First-principles data

With MS0, we obtain for Ti7WC6N2 [Pm, monoclinic] a N(E) within ~0.4 eV of EF of 0.289 states/eV per atom.

With GAM, we obtain for Ag_Al in tetragonal Pt3Al [P4/mbm, tetragonal] (1 in 8) a N(E) within ~0.4 eV of EF of 0.675 states/eV per atom.

Calculations on TaNi2Al5 [I4/mmm, tetragonal] with hybrid DFT (HSE06) yield a N(E) within ~0.4 eV of EF of 0.217 states/eV per atom.

With GFN1-xTB (tight binding), we obtain for Al_Ge (site 4 of 5) in Ge5Si2C [Pm, monoclinic] (5% Al) a N(E) within ~0.4 eV of EF of 0.308 states/eV per atom.